| formula | space group | case | theory | remark | result |
|---|---|---|---|---|---|
| tetragonal Mg2CoH5 | - | neutral missing hydrogen atom (v_H) (site 2 of 2), 32-atom cell | DFT-LDA | doubtful: the moment doesn't fit the electron count, so bands are partly filled on this k-mesh | net spin magnetic moment per cell 0.630 Bohr magnetons; largest on-site spin moment 0.154 Bohr magnetons |
| In3PAs2 | P-3m1, No. 164 | neutral missing indium atom (v_In) (next to 6 As), 24-atom cell, from the pure elements | rMS-RPBEl | doubtful: it includes the strain energy of another functional's geometry | defect formation energy 1.78 eV |
| (1 1 0) AuSbTe surface | C2/c, No. 15 | 4.2 Å film | HSE12 | - | calculated minimum direct energy gap 1.286 eV |
| Y6ScGaN8 | R-3m | neutral Y vacancy (site 2 of 3), 48-atom cell | r2SCAN+rVV10 | doubtful: the moment doesn't fit the electron count, so bands are partly filled on this k-mesh | net spin magnetic moment per cell 2.28 Bohr magnetons; largest on-site spin moment 0.313 Bohr magnetons |
| Hf4GaGeC2 | P-6m2 | (11-20) surface, 4.9 Å film | DFT (r2SCAN) | - | N(E) within ~0.2 eV of EF 0.721 states/eV per atom |
| BaSr3Cu4O6 (barium strontium copper oxide) | P1, No. 1 | - | optB88-vdW | doubtful: it includes the strain energy of another functional's geometry | excess enthalpy over a mechanical mixture of C2/m Ba2Cu2O3 and C2/m Sr2Cu2O3 5.831 meV per atom |
| CoCu3Al4 intermetallic | P4/mmm, No. 123 | (1 1 0) surface, 6.2 Å film | DFT (PBEsol) | - | N(E) within ~0.2 eV of EF 0.362 states/eV per atom; largest on-site spin moment 0.000 Bohr magnetons |
| Sn3Ge2 | Cm | In substituting for Sn (site 6 of 6), 1 in 18 | DFT (r2SCAN) | - | N(E) within ~0.4 eV of EF 0.426 states/eV per atom |
| CuHg2BSe4 | I-4 | Al substituting for B, 1 in 5 | DFT-LDA | - | calculated ε(lowest unoccupied) − ε(highest occupied) 0.000 eV |
| MnCo2Bi3S6 (manganese cobalt bismuth sulfide) | C2/m, No. 12 | - | hybrid DFT (HSE06) | - | N(E) within ~0.4 eV of EF 0.204 states/eV per atom; spin polarization near the Fermi level 37.47 %; largest on-site spin moment 4.031 Bohr magnetons |
| V3C2 (vanadium carbide) | Cmcm, No. 63 | - | DFT (PBEsol) | - | atomic volume 9.5 A^3/atom |
| (0 1 0) CuPbAsO4 surface | P-1, No. 2 | 11.4 Å film | HISS+SOC | - | valence band maximum below the vacuum level 6.96 eV |
| LiPd2 intermetallic | Fd-3m, No. 227 | neutral missing lithium atom (v_Li), 24-atom cell | DFT (r2SCAN) | - | avg. 1NN radial relaxation around the defect (+ outward, − inward) -0.030 angstrom; maximum displacement of a host atom from its unrelaxed position 0.143 angstrom |
| (1 1 0) half-Heusler MgPdSb surface | F-43m, No. 216 | 15.5 Å film | SevenNet-l3i5 (machine-learned potential) | - | E_surf 0.68 J/m^2 |
| Ca2AgCu2 | C2/c | (010) surface, 11.1 Å film | DFT (r2SCAN) | - | E_surf 0.84 J/m^2 |
| Sc2InSe (scandium indium selenide) | R-3m, No. 166 | (11-20) surface, 5.4 Å film | DFT-LDA | doubtful: it includes the strain energy of another functional's geometry | E_surf 1.20 J/m^2 |
| Ca2CuO2Cl2 | I4/mmm | (100) surface, 9.6 Å film | DFT (PBEsol) | - | E_surf 0.90 J/m^2 |
| TaWMo3 intermetallic | Cm, No. 8 | (0 1 0) surface, 8.9 Å film | DFT (PBEsol) | - | N(E) within ~0.2 eV of EF 0.763 states/eV per atom |
| W2Se3Te | P2/m, No. 10 | two-dimensional crystal, 2 layers | r2SCAN+D3(BJ) | - | me* 0.49 m_e |
| La6SiGe2Se3 | P-1 | Sb substituting for Ge, 1 in 6 | GAM | doubtful: it includes the strain energy of another functional's geometry | substitution energy E_sub -1.07 eV |
| SnZrS3 | Pnma | (010) surface, 3.7 Å film | hybrid DFT (HSE06) | - | valence band maximum below the vacuum level 6.73 eV |
| HgZn7S8 (mercury zinc sulfide) | Cm, No. 8 | - | r2SCANh | - | calculated widest DOS gap near the Fermi level EF 2.587 eV; calculated ε(lowest unoccupied) − ε(highest occupied) 2.587 eV |
| CsLiCdTe2 (cesium lithium cadmium telluride) | I-4m2, No. 119 | (1 0 0) surface, 6.9 Å film | DFT (r2SCAN) | - | E_vac − E_CBM 2.81 eV |
| Na3BrI2 | I4/mmm | (110) surface, 9.4 Å film | BLYP | - | E_vac − E_CBM 2.02 eV |
| CsAuF6 (cesium gold fluoride) | R-3m, No. 166 | (11-20) surface, 4.0 Å film | r2SCAN+rVV10 | - | calculated minimum direct energy gap 2.889 eV |
| Zr4Cu6AlGa intermetallic | Fmm2, No. 42 | - | DFT (r2SCAN) | - | density 7.405 g/cm³; ⟨dNN⟩ 2.612 angstrom; mean interatomic distance between gallium and its 3 nearest neighbouring atoms 2.506 angstrom; mean interatomic distance between aluminum and its 3 nearest neighbouring atoms 2.495 angstrom |
| Cs2UI6 (cesium uranium iodide) | P-3m1, No. 164 | (10-10) surface, 14.3 Å film | DFT (PBEsol) | - | valence band maximum below the vacuum level 3.95 eV |
| In3Al3P5As | P1 | Si substituting for In (site 2 of 3), 1 in 6 | TM | doubtful | net spin magnetic moment per cell 0.222 Bohr magnetons; largest on-site spin moment 0.030 Bohr magnetons |
| CaLa2ZrO6 (calcium lanthanum zirconium oxide) | R-3, No. 148 | (11-20) surface, 8.9 Å film | DFT (PBEsol) | - | calculated minimum direct energy gap 3.451 eV |
| MgGa5O8 (magnesium gallium oxide) | F-43m, No. 216 | - | MACE-MPA-0 (machine-learned potential) | - | bulk modulus B0 141 GPa |
| (0 1 0) Zn3S2Te surface | Imm2, No. 44 | 11.9 Å film | r2SCAN+SOC | - | E_surf 0.54 J/m^2 |
| TaAlB (tantalum aluminum boride) | Cmcm, No. 63 | (0 0 1) surface, 6.2 Å film | HISS | - | N(E) within ~0.2 eV of EF 0.303 states/eV per atom |